First-principles data

- glassy La2Si2O7, reaction Si-O + CH3OH → Si-OCH3 + H-O of one molecule with one Si-O bond, at one 1.63 Å bond picked for a low transition state and for a low product, with the attacked Si bonded to 4 O, and the leaving O to 1 Si and 2 La at angles of 100° and 130° to the bond: r²SCAN+rVV10 (remark: a learned potential made the glass; other bonds change too; the highest of 2 saddles; includes a lasting rearrangement of the glass) ZPE(TS) − ZPE(free gas) − ZPE(empty glass) -0.03 eV
- amorphous In-Zn oxide (In:Zn = 1:1), O atom (neighbours In at 2.03 Å (which has 5 O), In at 2.12 Å (5 O), In at 2.20 Å (6 O); 2.98 Å from the defect) at interstitial H (charge -1; as H on metal; nearest metals In at 1.8 Å, Zn at 2.6 Å, In at 3.1 Å, Zn at 3.1 Å and Zn at 3.1 Å): HSE06 on r²SCAN geometries (remark: such values missed their lab check; a learned potential made the glass; usually not the lowest form at this charge) oxygen-17 quadrupolar coupling C_Q 5.97 MHz, EFG asymmetry parameter η 0.57
- amorphous indium gallium oxide with an atomic In:Ga ratio of 1:5, Ga atom (bonded to 4 O; 2.88 Å from the defect) at interstitial H (charge +1; as a hydroxyl; nearest metals Ga at 2.4 Å, Ga at 2.6 Å, Ga at 2.9 Å, Ga at 2.9 Å and In at 3.1 Å): DFT (r2SCAN) (remark: such values missed their lab check; a learned potential made the glass; includes a lasting rearrangement of the glass) quadrupole interaction constant C_Q of the ⁷¹Ga nucleus 22.0 MHz, EFG asymmetry parameter η 0.29
- gallium vacancy in the vicinity of the interface between a pseudomorphic In0.5Ga0.5As layer and InP(001), 5.2 Å deep in In0.5Ga0.5As, measured from interface 1, 4-fold coordinated by As: HISS (remark: one site in one model; a metastable level in HSE06; the defect moves or rebonds away from this site; a broken-symmetry spin state; the same calculation in HSE06 missed its lab check) Fermi level position above the In0.5Ga0.5As VBM where the stable charge state changes between 0 and -1 0.55 eV
- the gas-phase protolysis WBr3Cl2 + HCl → WBr2Cl3 + HBr: PW6B95-D3(BJ)//ωB97X-D3(BJ) (remark: the same calculation in ωB97M-V missed its lab check on transition metals' reaction enthalpies; strong spin-orbit coupling is left out) ΔH_r(T = 298 K) 3.9 kJ/mol
- slab of Pca2_1 Hf0.5Zr0.5O2(111) in contact on both sides with the (111) surface of short-circuited platinum electrodes, 6 cation planes thick, ordered alloy, fcc Pt strained to fit the film, abrupt single-domain model, polarization counted from cubic fluorite, with 1/2 O removed and 1/2 N added for each outermost cation at its top interface, at the bottom electrode: r²SCAN+rVV10 (remark: this method missed its lab check; an electrode reconstructed; includes any change in the interface's bonding) switching-induced shift of the electron injection barrier (P away from minus toward the electrode) 0.06 eV, eff. screening length 0.009 Å
- hydroxyl-covered (0001) plane of α-phase Al2O3 with 15.3 × 10¹⁴ bridging OH groups per cm², ordered monolayer of the aminosilane C15H36N2Si (O-H* + R-SiMe2(NMe2) → O-SiMe2R* + HNMe2, R = 11-aminoundecyl), 2.04 molecules per square nanometre, with 2 in the computational cell: rev-vdW-DF2 (remark: this kind of calculation missed its lab check; such tilts were far too large) mean chain tilt from the substrate normal 60 °
- adsorbed Pt 2-mer on O-modified Mo(110) (2×1 adlayer, θ = 1/2, threefold-coordinated sites), best structure found, including reacted configurations: r²SCAN+rVV10 (remark: may include a change of the surface itself; it reacts with the surface, and a lower structure may well be missing) shortest Pt-Pt bond length in the cluster 2.79 Å, shortest adsorbate–Mo(surface) distance 2.50 Å, Bader charge transfer from the cluster to the support (positive when the cluster loses electrons) -1.20 e, Hirshfeld-partitioned net spin moment on the supported cluster 0.0 Bohr magnetons, adhesion energy of the cluster to the support, without cluster relaxation energy (positive = attractive) 9.36 eV
- AlN(10-10), with one OH on each top Al and one H on each top N, C atom (bonded to 3 H and In; one of 3 alike) of intact adsorbed InMe3, coverage 1.08 per nm²: r²SCAN ΔSCF on r²SCAN+rVV10 geometries (remark: its lab check passed, but had no case like this; the surface is metastable, as it has a lower form) C 1s BE (vs. E_vac of the adsorbate-free surface, one-point calibration to experiment) 287.89 eV
- hydrolysis of the Ge–Si bond in the SiGe cluster model Ge(SiH3)(OH)2-SiH3 by H2O in aqueous solution, no explicit water beyond the model, etchant concentration 1 mol·L⁻¹, direct mechanism, no adduct formed: B3LYP-D4/C-PCM (remark: this method missed its lab check; ωB97M-V's barriers for Ge and SiGe are far above those from measured etch rates) ΔG at 25 °C from the lower to the upper of the two points defining the ωB97M-V barrier 194.9 kJ/mol
- amorphous indium zinc oxide with an atomic In:Zn ratio of 1:5, In atom (with a share of the trapped electrons; neighbours O at 2.05, 2.11 and 2.18 Å; nearest metal Zn at 2.73 Å; 1.8 Å from the defect) at an O vacancy (charge 0; the missing O was bonded to 1 In and 3 Zn; nearest metals Zn at 1.7 Å, In at 1.8 Å, Zn at 2.1 Å, Zn at 2.2 Å and Zn at 3.2 Å): LAK on r²SCAN geometries (remark: such values missed their lab check, which had only other elements; a learned potential made the glass; includes a lasting rearrangement of the glass) ¹¹⁵In quadrupolar coupling constant C_Q 273 MHz, EFG asymmetry parameter η 0.50
- gas-phase protolysis Sc(Me-amd)Cp2 + HCl → Sc(Me-amd)CpCl + CpH, Me-amd: N,N'-dimethylacetamidinate: ωB97X-D3(BJ) entropy of reaction at 298 K and 1 bar 42.6 J/(mol K), reaction zero-point energy change ΔE_ZPE 8.2 kJ/mol